First-principles data

- orthorhombic SrTb2O4 (Pnma): r²SCAN Sr phonon band center 138 1/cm, Tb phonon band center 144 1/cm, O phonon band center 372 1/cm
- rhombohedral magnesium monosulfide (R3m): r²SCAN (remark: signs depend on the cell's orientation) piezoelectric coefficient e15 0.18 C m⁻², piezoelectric coefficient e22 0.13 C m⁻², piezoelectric coefficient e31 0.21 C m⁻², piezoelectric coefficient e33 -0.47 C m⁻²